Relaxed structures from a DFT study of these cases:
- a 2-atom Au cluster on α-cristobalite SiO2(101) with 2.4 OSiMe3 and 2.4 OH per nm²
- a single Au adatom on α-cristobalite SiO2(101) with 2.4 OSiMe3 and 2.4 OH per nm²
- a 3-atom Au cluster on α-cristobalite SiO2(101) with 2.4 OSiMe3 and 2.4 OH per nm²
- a 4-atom Au cluster on α-cristobalite SiO2(101) with 2.4 OSiMe3 and 2.4 OH per nm²
- a 5-atom Au cluster on α-cristobalite SiO2(101) with 2.4 OSiMe3 and 2.4 OH per nm²
- a 6-atom Au cluster on α-cristobalite SiO2(101) with 2.4 OSiMe3 and 2.4 OH per nm²

They can include metastable forms and reference structures, such as a clean host or a free molecule. Learned potentials proposed many of the starting structures, and made any amorphous part.

A slab (Au2C12H48O64Si36), relaxed in r2SCAN+rVV10 with the first 40 atoms held:
162
Lattice="12.8567 0 0 -2.0524 12.6918 0 0 0 30.6" pbc="T T F"
H 7.08 2.814 2
H 3.353 5.987 2
H -0.375 9.16 2
H 8.755 12.333 2
H 1.73 0.184 2.474
H 10.859 3.357 2.474
H 7.132 6.53 2.474
H 3.405 9.703 2.474
O 5.86 1.102 3.332
O 2.133 4.275 3.332
O 11.262 7.448 3.332
O 7.535 10.621 3.332
Si 6.589 2.542 3.355
Si 2.862 5.715 3.355
Si -0.866 8.888 3.355
Si 8.264 12.061 3.355
Si 2.254 0.294 3.843
O 9.266 0.518 3.774
Si 11.383 3.467 3.843
O 5.539 3.691 3.774
Si 7.656 6.64 3.843
O 1.812 6.864 3.774
Si 3.929 9.813 3.843
O 10.942 10.037 3.774
O 0 2.816 3.898
O 9.129 5.989 3.898
O 5.402 9.162 3.898
O 1.675 12.335 3.898
Si 5.232 0.017 4.345
O 2.383 1.84 4.29
Si 1.505 3.19 4.345
O 11.512 5.013 4.29
Si 10.634 6.363 4.345
O 7.785 8.186 4.29
Si 6.907 9.536 4.345
O 4.058 11.358 4.29
O 7.806 2.577 4.414
O 4.078 5.75 4.414
O 0.351 8.923 4.414
O 9.48 12.096 4.414
Si 9.1 1.722 4.833
Si 5.376 4.891 4.849
Si 1.648 8.066 4.839
O 10.412 2.666 4.867
O 6.681 5.845 4.866
O 2.956 9.014 4.867
Si 10.783 11.241 4.855
O -0.772 12.195 4.865
O 5.276 0.625 5.84
O 10.676 7.002 5.829
O 6.936 10.155 5.844
O 1.528 3.79 5.854
O 8.847 1.124 6.304
O 5.178 4.293 6.334
O 1.417 7.454 6.309
O 10.632 10.693 6.375
O 9.663 5.02 7.194
O 5.9 8.206 7.244
Si 4.896 0.176 7.346
O 0.592 1.819 7.312
Si 10.281 6.51 7.315
Si 6.528 9.691 7.339
O 2.232 11.37 7.289
Si 1.18 3.333 7.365
O 11.114 0.621 7.529
O 3.654 6.906 7.617
Si 9.6 1.152 7.725
O 7.395 3.777 7.691
Si 2.15 7.473 7.745
Si 5.88 4.318 7.792
O 3.785 1.191 7.922
O 9.155 7.489 7.932
O -0.069 10.216 7.892
Si -1.611 10.661 7.869
O 0.042 4.29 8.009
O 5.425 10.685 7.976
Si 8.888 4.053 8.241
O 6.209 0.256 8.281
Si 12.508 0.927 8.271
O 9.676 2.646 8.339
O 2.477 3.415 8.312
O 11.585 6.548 8.26
Si 5.109 7.211 8.25
O 2.206 8.971 8.342
O 7.819 9.723 8.305
O 5.928 5.825 8.387
Si 1.475 10.416 8.359
O -1.694 12.163 8.564
O 8.815 0.174 8.722
O 1.323 6.512 8.733
O 5.051 3.364 8.785
O 10.383 9.662 8.784
Si 3.689 2.494 8.875
Si -0.052 5.673 8.859
Si 9.014 8.799 8.875
Si 5.37 12.048 8.856
O 12.32 1.574 9.742
O 8.926 4.678 9.735
O 5.022 7.827 9.749
H 12.031 2.488 9.836
O 1.662 11.064 9.823
H 8.435 5.485 9.914
H 4.631 8.698 9.868
O 3.432 2.041 10.386
O -0.285 5.349 10.414
O 8.726 8.33 10.372
H -0.019 8.414 10.39
H 0.909 11.199 10.425
O 5.183 11.707 10.411
H 7.754 2.14 10.636
H 11.15 8.131 10.816
Au -1.247 11.893 10.799
H 6.053 1.771 10.945
H 3.862 5.019 11.133
C -0.686 8.074 11.189
H 9.941 0.315 11.315
H 6.411 9.88 11.348
C 7.06 1.708 11.363
H 0.931 3.565 11.444
H 6.877 6.05 11.393
H 2.244 6.806 11.566
H 5.255 4.082 11.672
Si -0.185 6.372 11.739
Si 5.487 12.644 11.765
Si 3.231 2.723 11.891
C 4.209 4.312 11.89
Si 8.099 8.131 11.896
H -0.593 8.799 12.004
H 0.938 1.927 12.114
H 8.477 5.637 12.053
C 7.646 6.338 12.118
H 5.669 8.483 12.12
C 6.547 9.129 12.127
C 1.407 2.914 12.178
C 7.31 12.626 12.161
H 7.099 2.342 12.253
C 1.562 6.499 12.362
H 7.695 11.638 12.413
H 10.539 5.535 12.673
H 1.933 5.571 12.791
H 3.405 11.85 12.801
H 4.174 4.818 12.857
H 9.738 9.694 12.897
H 9.562 0.593 13.011
C 11.568 5.61 13.025
H 3.468 0.57 13.059
H 7.193 6.214 13.107
H 1.6 7.269 13.139
C 9.377 8.687 13.127
H 6.581 9.647 13.087
Au -0.583 11.414 13.129
C 4.449 11.897 13.114
H 4.978 1.493 13.172
C 3.893 1.572 13.187
H 1.205 3.313 13.175
H 11.914 4.598 13.249
H 10.244 8.029 13.16
H 4.776 10.88 13.33
H 11.57 6.178 13.958
H 4.499 12.474 14.04
H 8.935 8.709 14.127
H 3.593 1.928 14.177

A slab (Au2C12H48O64Si36), relaxed in r2SCAN+rVV10 with the first 40 atoms held:
162
Lattice="12.8567 0 0 -2.0524 12.6918 0 0 0 30.6" pbc="T T F"
H 7.08 2.814 2
H 3.353 5.987 2
H -0.375 9.16 2
H 8.755 12.333 2
H 1.73 0.184 2.474
H 10.859 3.357 2.474
H 7.132 6.53 2.474
H 3.405 9.703 2.474
O 5.86 1.102 3.332
O 2.133 4.275 3.332
O 11.262 7.448 3.332
O 7.535 10.621 3.332
Si 6.589 2.542 3.355
Si 2.862 5.715 3.355
Si -0.866 8.888 3.355
Si 8.264 12.061 3.355
Si 2.254 0.294 3.843
O 9.266 0.518 3.774
Si 11.383 3.467 3.843
O 5.539 3.691 3.774
Si 7.656 6.64 3.843
O 1.812 6.864 3.774
Si 3.929 9.813 3.843
O 10.942 10.037 3.774
O 0 2.816 3.898
O 9.129 5.989 3.898
O 5.402 9.162 3.898
O 1.675 12.335 3.898
Si 5.232 0.017 4.345
O 2.383 1.84 4.29
Si 1.505 3.19 4.345
O 11.512 5.013 4.29
Si 10.634 6.363 4.345
O 7.785 8.186 4.29
Si 6.907 9.536 4.345
O 4.058 11.358 4.29
O 7.806 2.577 4.414
O 4.078 5.75 4.414
O 0.351 8.923 4.414
O 9.48 12.096 4.414
Si 9.103 1.719 4.845
Si 5.372 4.889 4.844
Si 1.658 8.07 4.827
Si 10.777 11.235 4.846
O 10.408 2.673 4.866
O 6.679 5.841 4.865
O 2.952 9.03 4.863
O -0.777 12.191 4.865
O 5.271 0.678 5.817
O 6.936 10.185 5.825
O 1.505 3.778 5.86
O 10.689 6.966 5.858
O 8.9 1.122 6.328
O 5.116 4.29 6.318
O 1.52 7.435 6.298
O 10.576 10.604 6.317
O 1.826 11.669 7.203
Si 4.664 0.386 7.28
O 9.357 5.247 7.276
Si 10.116 6.666 7.344
O 5.67 8.426 7.264
Si 6.387 9.874 7.308
O 0.202 2.122 7.438
Si 1 3.52 7.376
O 3.656 1.558 7.718
Si 9.493 1.278 7.823
O 7.241 3.743 7.758
Si 5.78 4.421 7.785
O -0.002 4.711 7.832
Si 2.125 7.695 7.767
O 9.086 7.831 7.778
Si -1.673 10.771 7.805
O 5.332 11.011 7.758
O 10.955 0.609 7.92
O -0.202 10.104 7.897
O 3.568 7.015 7.995
O 2.273 9.261 8.095
O 5.958 5.976 8.189
Si 1.308 10.55 8.247
O -1.532 12.325 8.184
O 9.626 2.827 8.26
Si 8.711 4.162 8.291
Si 5.116 7.342 8.332
O 5.856 0.35 8.368
Si 12.47 0.952 8.395
O 2.227 3.581 8.424
O 7.603 9.897 8.369
O 11.297 6.662 8.47
O 8.47 0.514 8.818
O 4.83 3.664 8.846
Si -0.155 5.958 8.832
O 1.061 7.008 8.76
Si 8.901 9.047 8.828
O 10.207 9.998 8.833
Si 5.129 12.23 8.797
Si 3.522 2.708 8.851
O 8.602 4.817 9.765
O 5.238 7.925 9.847
O 1.338 11.093 9.772
O 12.565 1.291 9.966
H 3.027 6.071 10.153
H 6.129 7.964 10.212
H 2.195 11.264 10.173
O 3.339 2.079 10.305
O 8.615 8.516 10.322
O 4.868 11.701 10.301
H 12.01 1.992 10.363
O -0.075 5.527 10.427
H 9.069 4.336 10.476
H 0.372 8.458 10.759
H 7.874 12.433 10.89
H 7.684 10.682 10.975
H 2.79 4.584 11.063
C 2.721 5.671 11.117
Au 11.368 3.983 11.169
H 10.86 6.707 11.314
H -1.519 9.749 11.43
H 7.662 1.585 11.513
C 7.47 11.615 11.494
Si 1.008 6.184 11.593
C 0.793 8.034 11.67
H 2.822 12.616 11.721
H 1.768 8.509 11.816
H 10.037 10.864 11.806
Si 5.652 11.846 11.751
Si 3.278 1.799 11.927
Au 9.569 2.434 11.877
H 3.442 6.018 11.862
Si 9.26 8.489 11.856
H 1.177 12.018 12.004
H 0.982 2.726 12.055
H 9.417 6.041 12.079
C 10.124 6.873 12.101
C 10.463 9.895 12.065
H 0.971 0.983 12.176
H 5.235 3.309 12.226
C 3.95 0.098 12.277
C 7.531 0.911 12.39
H 8.005 11.615 12.446
C 1.512 1.877 12.492
H 0.153 8.323 12.506
H 4.957 9.599 12.465
C 4.35 3.052 12.813
H 7.125 7.744 12.832
H 6.593 1.213 12.856
C 4.862 10.604 12.883
H 3.818 3.979 13.026
H 3.797 10.818 12.996
H 8.324 1.078 13.145
H 10.637 6.856 13.065
C 7.847 8.531 13.07
H 7.316 9.479 13.107
H 10.81 9.943 13.102
H 0.814 4.398 13.332
C 0.582 5.459 13.252
H 2.125 12.685 13.341
H -0.468 5.596 13.516
H 1.447 1.956 13.581
H 4.687 2.645 13.77
H 5.313 10.604 13.878
H 1.184 5.987 14
H 8.228 8.321 14.073

A slab (Au2C12H48O64Si36), relaxed in r2SCAN+rVV10 with the first 40 atoms held:
162
Lattice="12.8567 0 0 -2.0524 12.6918 0 0 0 30.6" pbc="T T F"
H 7.08 2.814 2
H 3.353 5.987 2
H -0.375 9.16 2
H 8.755 12.333 2
H 1.73 0.184 2.474
H 10.859 3.357 2.474
H 7.132 6.53 2.474
H 3.405 9.703 2.474
O 5.86 1.102 3.332
O 2.133 4.275 3.332
O 11.262 7.448 3.332
O 7.535 10.621 3.332
Si 6.589 2.542 3.355
Si 2.862 5.715 3.355
Si -0.866 8.888 3.355
Si 8.264 12.061 3.355
Si 2.254 0.294 3.843
O 9.266 0.518 3.774
Si 11.383 3.467 3.843
O 5.539 3.691 3.774
Si 7.656 6.64 3.843
O 1.812 6.864 3.774
Si 3.929 9.813 3.843
O 10.942 10.037 3.774
O 0 2.816 3.898
O 9.129 5.989 3.898
O 5.402 9.162 3.898
O 1.675 12.335 3.898
Si 5.232 0.017 4.345
O 2.383 1.84 4.29
Si 1.505 3.19 4.345
O 11.512 5.013 4.29
Si 10.634 6.363 4.345
O 7.785 8.186 4.29
Si 6.907 9.536 4.345
O 4.058 11.358 4.29
O 7.806 2.577 4.414
O 4.078 5.75 4.414
O 0.351 8.923 4.414
O 9.48 12.096 4.414
Si 9.112 1.724 4.827
Si 5.375 4.889 4.847
Si 1.648 8.066 4.845
Si 10.774 11.235 4.844
O 10.407 2.684 4.863
O 6.678 5.845 4.865
O 2.953 9.019 4.865
O -0.775 12.187 4.866
O 1.534 3.84 5.825
O 10.674 7.024 5.817
O 5.286 0.617 5.859
O 6.908 10.125 5.86
O 8.973 1.091 6.299
O 5.177 4.259 6.318
O 1.443 7.468 6.327
O 10.517 10.634 6.316
O 9.288 5.316 7.201
Si 4.715 0.32 7.346
O 0.276 2.076 7.267
Si 0.987 3.527 7.309
Si 10.069 6.728 7.279
O 1.904 11.592 7.285
O 5.606 8.464 7.432
Si 6.403 9.862 7.375
O 9.058 7.896 7.718
Si 9.582 1.344 7.767
O 3.687 1.485 7.781
Si 5.785 4.425 7.807
O -0.07 4.661 7.761
Si 2.04 7.622 7.821
O -0.212 10.084 7.751
Si -1.674 10.762 7.783
O 5.398 11.051 7.832
O 7.255 3.759 7.902
O 3.502 6.951 7.912
O 11.026 0.665 7.987
O 9.727 2.909 8.103
O 5.923 5.979 8.188
O -1.494 12.316 8.188
Si 12.573 0.991 8.331
Si 8.767 4.202 8.25
O 2.173 9.17 8.263
Si 1.254 10.504 8.293
O 2.205 3.554 8.368
O 11.261 6.694 8.368
Si 5.015 7.298 8.392
O 7.628 9.921 8.425
O 5.9 0.318 8.469
O 8.522 0.65 8.76
Si 3.501 2.703 8.83
O 4.808 3.651 8.835
Si -0.271 5.883 8.798
O 1.019 6.857 8.817
Si 8.925 9.048 8.85
O 10.233 10.004 8.844
Si 5.248 12.298 8.831
O -0.169 1.569 9.847
O 8.8 4.751 9.773
O 1.133 11.153 9.769
O 5.105 7.643 9.961
H 0.722 1.612 10.214
H 9.658 4.929 10.17
H 8.434 12.42 10.163
O 3.212 2.173 10.323
O -0.53 5.358 10.304
O 8.742 8.418 10.303
H 4.553 8.349 10.355
O 5.324 11.868 10.427
H 1.598 10.673 10.482
H 7.784 2.097 10.752
H 2.473 6.102 10.892
H 2.288 4.35 10.981
H 8.185 10.928 11.061
C 8.12 12.014 11.122
Au 3.905 10.331 11.172
H 5.45 0.357 11.314
H 5.937 3.405 11.435
C 2.072 5.285 11.498
H 0.183 7.943 11.525
Si 6.407 12.531 11.592
C 8.244 1.69 11.653
H 9.221 2.172 11.749
H 10.281 6.266 11.722
H 4.635 4.521 11.805
Si 0.252 5.507 11.755
Si 3.856 2.146 11.857
Si 8.687 8.142 11.926
Au 2.106 8.789 11.889
H 8.838 12.353 11.874
H 8.637 5.669 12.01
C 4.719 0.529 12.104
C 5.06 3.552 12.067
H 6.391 9.073 12.067
H 1.958 12.39 12.09
H 6.38 7.329 12.176
H 10.642 9.656 12.209
C 9.358 6.441 12.279
C 0.065 7.261 12.397
H 7.636 1.991 12.508
H -0.434 3.255 12.461
H 2.607 5.289 12.45
C 6.922 8.22 12.497
H 1.714 1.415 12.83
C 9.762 9.397 12.805
C -0.534 4.258 12.883
H -0.873 7.547 12.87
H 11.257 4.467 12.996
H 9.229 10.322 13.022
H 5.236 0.515 13.066
C 2.444 2.194 13.071
H 1.921 3.146 13.111
H 5.404 3.601 13.105
H 0.86 7.435 13.15
H 9.588 6.34 13.343
H 6.199 10.752 13.337
C 5.975 11.814 13.253
H 4.927 11.959 13.518
H 6.86 8.291 13.586
H 10.11 8.992 13.76
H -0.084 4.256 13.878
H 6.581 12.341 13.999
H 2.822 1.978 14.073

A slab (Au2C12H48O64Si36), relaxed in r2SCAN+rVV10 with the first 40 atoms held:
162
Lattice="12.8567 0 0 -2.0524 12.6918 0 0 0 30.6" pbc="T T F"
H 7.08 2.814 2
H 3.353 5.987 2
H -0.375 9.16 2
H 8.755 12.333 2
H 1.73 0.184 2.474
H 10.859 3.357 2.474
H 7.132 6.53 2.474
H 3.405 9.703 2.474
O 5.86 1.102 3.332
O 2.133 4.275 3.332
O 11.262 7.448 3.332
O 7.535 10.621 3.332
Si 6.589 2.542 3.355
Si 2.862 5.715 3.355
Si -0.866 8.888 3.355
Si 8.264 12.061 3.355
Si 2.254 0.294 3.843
O 9.266 0.518 3.774
Si 11.383 3.467 3.843
O 5.539 3.691 3.774
Si 7.656 6.64 3.843
O 1.812 6.864 3.774
Si 3.929 9.813 3.843
O 10.942 10.037 3.774
O 0 2.816 3.898
O 9.129 5.989 3.898
O 5.402 9.162 3.898
O 1.675 12.335 3.898
Si 5.232 0.017 4.345
O 2.383 1.84 4.29
Si 1.505 3.19 4.345
O 11.512 5.013 4.29
Si 10.634 6.363 4.345
O 7.785 8.186 4.29
Si 6.907 9.536 4.345
O 4.058 11.358 4.29
O 7.806 2.577 4.414
O 4.078 5.75 4.414
O 0.351 8.923 4.414
O 9.48 12.096 4.414
Si 9.103 1.726 4.83
Si 1.649 8.064 4.841
O 10.413 2.67 4.866
Si 5.374 4.89 4.851
O 6.681 5.841 4.865
O 2.951 9.021 4.868
Si 10.776 11.237 4.856
O -0.771 12.186 4.866
O 5.305 0.632 5.832
O 1.559 3.811 5.838
O 10.687 6.985 5.837
O 6.912 10.153 5.851
O 8.853 1.147 6.303
O 5.153 4.303 6.34
O 1.439 7.452 6.318
O 10.57 10.668 6.356
O 0.35 1.97 7.237
O 9.405 5.166 7.199
O 5.701 8.318 7.236
Si 4.747 0.296 7.3
Si 1.032 3.435 7.315
Si 10.14 6.605 7.308
Si 6.395 9.778 7.343
O 1.921 11.561 7.251
O 10.994 0.613 7.726
O 3.683 1.43 7.714
Si 9.515 1.247 7.764
O 7.255 3.762 7.848
Si 5.769 4.395 7.832
O -0.062 4.52 7.793
Si 2.043 7.558 7.81
O 9.072 7.714 7.785
O 3.525 6.936 7.886
O -0.225 10.152 7.927
Si -1.726 10.754 7.872
O 5.327 10.871 7.884
Si 12.465 0.98 8.286
O 9.637 2.774 8.294
Si 8.769 4.137 8.277
O 5.883 5.929 8.333
Si 5.036 7.315 8.321
O 2.137 9.115 8.258
Si 1.304 10.484 8.274
O 5.931 0.276 8.388
O 2.233 3.48 8.395
O 11.343 6.592 8.386
O 7.62 9.785 8.397
O -1.627 12.282 8.4
O 8.569 0.404 8.739
Si 3.52 2.598 8.821
O 4.824 3.556 8.841
Si -0.206 5.752 8.836
O 1.081 6.733 8.796
O 10.197 9.876 8.846
Si 8.895 8.909 8.865
Si 5.207 12.159 8.859
O 5.164 8.067 9.736
O 12.418 1.646 9.76
O 8.861 4.759 9.773
O 1.466 11.069 9.822
H 12.123 2.558 9.852
H 8.391 5.581 9.949
H 1.386 12.013 10.014
O 3.304 1.88 10.242
O -0.349 5.159 10.325
O 8.7 8.271 10.324
O 5.091 11.835 10.431
H 4.529 8.01 10.478
H 7.624 2.328 10.563
H 6.482 6.248 10.964
H 11.185 7.959 10.954
H 0.099 8.084 10.971
H 7.982 12.094 11.022
H 6.021 1.851 11.11
H 9.936 1.145 11.203
Au 2.501 9.725 11.246
H 6.185 9.787 11.183
C 7.08 1.842 11.375
C -0.773 7.712 11.522
C 9.603 0.197 11.632
Si 7.73 0.115 11.67
H 0.773 2.999 11.731
H 3.571 4.513 11.782
Si -0.543 5.889 11.819
Si 7.932 8.118 11.793
Si 3.079 2.1 11.878
C 7.059 6.464 11.865
H 0.767 1.257 11.968
H 9.982 5.068 12.034
H 7.733 5.628 12.065
C 6.768 9.525 12.064
H 5.03 3.612 12.195
H 4.755 0.304 12.283
C 1.266 2.182 12.259
H 7.213 2.461 12.268
H 1.863 6.08 12.34
C 3.954 3.671 12.367
H 7.33 10.401 12.392
H -0.802 8.26 12.466
H 1.055 12.405 12.506
H 10.03 0.118 12.635
H 11.157 3.909 12.646
C 10.902 4.974 12.612
Au 3.569 7.941 12.596
C 3.772 0.567 12.674
H 6.342 6.498 12.693
C 0.982 5.691 12.864
H 6.056 9.272 12.856
H 9.754 9.131 13.123
H 4.264 11.343 13.088
H 1.178 4.668 13.176
H 9.892 7.369 13.162
C 9.188 8.197 13.165
H 1.117 2.327 13.333
C 5.031 12.101 13.275
H 3.786 3.904 13.422
H 10.715 5.298 13.638
H 3.871 0.682 13.756
H 0.86 6.302 13.764
H 6.64 0.19 13.897
H 5.824 11.624 13.853
H 8.653 8.179 14.119

A slab (Au2C12H48O64Si36), relaxed in r2SCAN+rVV10 with the first 40 atoms held:
162
Lattice="12.8567 0 0 -2.0524 12.6918 0 0 0 30.6" pbc="T T F"
H 7.08 2.814 2
H 3.353 5.987 2
H -0.375 9.16 2
H 8.755 12.333 2
H 1.73 0.184 2.474
H 10.859 3.357 2.474
H 7.132 6.53 2.474
H 3.405 9.703 2.474
O 5.86 1.102 3.332
O 2.133 4.275 3.332
O 11.262 7.448 3.332
O 7.535 10.621 3.332
Si 6.589 2.542 3.355
Si 2.862 5.715 3.355
Si -0.866 8.888 3.355
Si 8.264 12.061 3.355
Si 2.254 0.294 3.843
O 9.266 0.518 3.774
Si 11.383 3.467 3.843
O 5.539 3.691 3.774
Si 7.656 6.64 3.843
O 1.812 6.864 3.774
Si 3.929 9.813 3.843
O 10.942 10.037 3.774
O 0 2.816 3.898
O 9.129 5.989 3.898
O 5.402 9.162 3.898
O 1.675 12.335 3.898
Si 5.232 0.017 4.345
O 2.383 1.84 4.29
Si 1.505 3.19 4.345
O 11.512 5.013 4.29
Si 10.634 6.363 4.345
O 7.785 8.186 4.29
Si 6.907 9.536 4.345
O 4.058 11.358 4.29
O 7.806 2.577 4.414
O 4.078 5.75 4.414
O 0.351 8.923 4.414
O 9.48 12.096 4.414
Si 9.103 1.725 4.832
Si 1.649 8.065 4.841
O 10.412 2.67 4.867
Si 5.375 4.89 4.85
O 6.681 5.843 4.867
O 2.953 9.02 4.869
Si 10.776 11.236 4.853
O -0.771 12.187 4.867
O 5.297 0.648 5.828
O 1.556 3.812 5.84
O 10.694 6.984 5.836
O 6.909 10.138 5.858
O 8.859 1.139 6.306
O 5.165 4.292 6.336
O 1.438 7.462 6.322
O 10.57 10.654 6.346
O 0.416 1.938 7.25
O 9.477 5.132 7.215
O 2.033 11.498 7.233
Si 4.801 0.262 7.307
Si 1.075 3.412 7.329
Si 10.184 6.585 7.316
O 5.765 8.288 7.301
Si 6.445 9.753 7.365
O 11.045 0.595 7.666
Si 9.562 1.217 7.751
O 3.701 1.33 7.799
O 7.304 3.741 7.802
Si 5.812 4.359 7.817
O 3.567 6.925 7.821
Si 2.079 7.536 7.8
O 9.103 7.67 7.812
O -0.168 10.137 7.839
Si -1.678 10.723 7.843
O -0.027 4.469 7.854
O 5.368 10.82 7.937
Si 1.348 10.457 8.25
Si 12.505 0.94 8.27
O 9.68 2.738 8.298
Si 8.811 4.101 8.273
O 5.918 5.885 8.342
Si 5.062 7.263 8.341
O 2.171 9.079 8.301
O 6.023 0.276 8.352
O 2.307 3.46 8.374
O 11.413 6.591 8.362
O 7.698 9.786 8.385
O -1.582 12.245 8.386
O 8.655 0.349 8.744
Si 3.568 2.561 8.843
O 4.893 3.487 8.819
O 1.153 6.682 8.794
O 10.281 9.825 8.831
Si -0.16 5.737 8.854
Si 8.956 8.891 8.868
Si 5.267 12.14 8.87
O 12.424 1.571 9.757
O 8.871 4.706 9.777
O 5.125 7.862 9.833
O 1.445 11.079 9.787
H 12.053 2.451 9.873
H 8.328 5.473 9.987
H 1.266 12.013 9.959
O 3.338 1.923 10.302
H 4.382 8.231 10.338
O 8.759 8.287 10.336
O -0.328 5.214 10.363
O 5.119 11.843 10.443
H 7.461 2.326 10.475
H 11.19 8.04 10.877
H 0.102 8.173 10.854
H 5.874 1.803 11.028
H 6.544 6.288 11.107
H 7.967 12.299 11.12
H 6.186 9.724 11.153
C 6.927 1.857 11.305
Au 2.508 9.86 11.299
H 9.814 1.334 11.353
H 3.518 4.792 11.422
C -0.758 7.824 11.437
H 0.748 3.213 11.582
Si 7.65 0.177 11.682
C 9.516 0.354 11.735
Si -0.503 6.02 11.821
Si 8.017 8.169 11.819
Si 3.07 2.396 11.884
H 4.986 3.954 11.928
H 0.787 1.493 11.956
C 7.197 6.499 11.957
C 6.813 9.55 12.025
C 3.913 4.042 12.113
H 10.052 5.144 12.068
H 7.907 5.68 12.09
C 1.242 2.456 12.191
H 7.024 2.526 12.165
H 1.901 6.305 12.312
H 7.349 10.471 12.259
H -0.771 8.416 12.354
H 3.485 0.08 12.661
C 10.963 5.118 12.666
H 9.899 0.264 12.755
H 11.255 4.068 12.769
H 6.553 6.502 12.843
C 1.036 5.91 12.853
Au 3.615 8.299 12.867
H 6.14 9.333 12.861
C 3.792 1.081 12.981
H 4.88 1.103 13.003
H 3.771 4.429 13.126
H 9.828 9.297 13.069
H 1.042 2.676 13.243
H 1.266 4.904 13.199
H 9.997 7.545 13.222
C 9.278 8.359 13.175
H 3.934 11.755 13.15
C 4.936 12.173 13.276
H 10.745 5.497 13.666
H 0.903 6.549 13.731
H 5.574 11.376 13.655
H 6.94 0.262 14.04
H 3.437 1.212 14.007
H 8.748 8.394 14.133

A slab (Au2C12H48O64Si36), relaxed in r2SCAN+rVV10 with the first 40 atoms held:
162
Lattice="12.8567 0 0 -2.0524 12.6918 0 0 0 30.6" pbc="T T F"
H 7.08 2.814 2
H 3.353 5.987 2
H -0.375 9.16 2
H 8.755 12.333 2
H 1.73 0.184 2.474
H 10.859 3.357 2.474
H 7.132 6.53 2.474
H 3.405 9.703 2.474
O 5.86 1.102 3.332
O 2.133 4.275 3.332
O 11.262 7.448 3.332
O 7.535 10.621 3.332
Si 6.589 2.542 3.355
Si 2.862 5.715 3.355
Si -0.866 8.888 3.355
Si 8.264 12.061 3.355
Si 2.254 0.294 3.843
O 9.266 0.518 3.774
Si 11.383 3.467 3.843
O 5.539 3.691 3.774
Si 7.656 6.64 3.843
O 1.812 6.864 3.774
Si 3.929 9.813 3.843
O 10.942 10.037 3.774
O 0 2.816 3.898
O 9.129 5.989 3.898
O 5.402 9.162 3.898
O 1.675 12.335 3.898
Si 5.232 0.017 4.345
O 2.383 1.84 4.29
Si 1.505 3.19 4.345
O 11.512 5.013 4.29
Si 10.634 6.363 4.345
O 7.785 8.186 4.29
Si 6.907 9.536 4.345
O 4.058 11.358 4.29
O 7.806 2.577 4.414
O 4.078 5.75 4.414
O 0.351 8.923 4.414
O 9.48 12.096 4.414
Si 9.106 1.717 4.845
Si 5.374 4.892 4.846
Si 1.649 8.072 4.833
Si 10.777 11.235 4.845
O 10.406 2.677 4.866
O 6.681 5.842 4.866
O 2.958 9.017 4.866
O -0.776 12.191 4.865
O 5.287 0.659 5.829
O 10.667 6.966 5.845
O 6.984 10.162 5.833
O 1.491 3.811 5.856
O 8.939 1.079 6.317
O 5.137 4.304 6.327
O 1.425 7.503 6.322
O 10.583 10.603 6.316
O 5.918 8.245 7.245
O 2.056 11.46 7.169
Si 4.805 0.221 7.303
O 0.376 1.992 7.346
Si 6.528 9.738 7.319
Si 1.091 3.434 7.383
O 9.588 5.139 7.39
Si 10.23 6.614 7.36
O 7.348 3.786 7.639
O 3.651 6.982 7.627
Si 2.172 7.596 7.745
O 11.086 0.56 7.84
Si 9.589 1.16 7.795
Si 5.846 4.346 7.779
O -0.106 10.05 7.766
Si -1.591 10.694 7.779
O 5.381 10.759 7.822
O 3.71 1.26 7.869
O 9.165 7.706 7.874
O 0.053 4.5 8.045
Si 5.12 7.258 8.25
O -1.424 12.234 8.227
O 6.053 0.219 8.326
Si 12.593 0.885 8.344
O 9.651 2.69 8.295
O 2.398 3.463 8.332
Si 8.795 4.063 8.307
O 11.529 6.701 8.326
O 2.266 9.107 8.321
Si 1.383 10.461 8.252
O 5.892 5.853 8.365
O 7.748 9.835 8.368
O 8.657 0.268 8.768
Si 3.63 2.549 8.843
O 4.996 3.407 8.777
O 1.304 6.717 8.776
O 10.338 9.89 8.822
Si 5.276 12.039 8.799
Si -0.063 5.876 8.873
Si 9.013 8.963 8.883
O 5.023 7.885 9.743
O 1.417 11.126 9.735
O 8.551 4.59 9.814
H 4.716 8.792 9.843
O -0.148 1.322 9.89
H 0.985 11.979 9.851
H 0.049 8.754 10.128
H 12.074 1.95 10.288
O 5.088 11.505 10.312
O 3.408 2.041 10.354
O 8.792 8.467 10.381
H 9.206 4.295 10.479
O -0.241 5.691 10.505
H 7.433 1.868 10.744
H 5.723 1.481 10.938
H 11.347 8.472 10.886
H 2.585 7.06 11.009
C -0.435 8.485 11.067
Au 11.345 3.99 11.21
H 4.196 4.95 11.236
H 1.235 3.934 11.308
C 6.701 1.403 11.413
H 7.531 12.615 11.488
H 6.377 9.702 11.604
H 5.5 3.876 11.713
Si 0.192 6.86 11.689
Si 5.12 12.333 11.749
H -0.219 9.286 11.778
Au 10.129 1.939 11.877
Si 3.3 2.727 11.868
C 4.477 4.171 11.95
H 7.701 5.916 11.884
C 2.031 6.903 11.935
H 5.905 8.054 11.994
Si 8.367 8.277 11.962
H 0.877 2.405 12.108
C 1.546 3.268 12.115
H 9.442 6.035 12.067
C 6.616 8.845 12.236
H 6.692 1.996 12.331
H 2.402 5.995 12.408
C 8.493 6.473 12.388
C 6.888 12.42 12.376
H 2.987 11.386 12.497
H 2.264 7.74 12.602
H 9.604 10.336 12.597
H 3.061 0.526 12.943
H 4.476 4.623 12.946
C 4 11.411 12.903
H 7.316 11.547 12.869
C 9.515 9.323 13.002
H 4.345 10.38 13.009
H 8.995 0.557 13.114
C 3.662 1.418 13.139
H 1.415 3.793 13.064
H 10.521 8.905 13.061
H 4.706 1.12 13.182
C -0.611 6.36 13.289
H 11.156 6.379 13.254
H 6.471 9.136 13.28
H 8.394 6.314 13.465
H -0.303 5.362 13.606
H 3.96 11.86 13.898
H 9.13 9.402 14.022
H 3.377 1.789 14.128
H -0.293 7.067 14.063
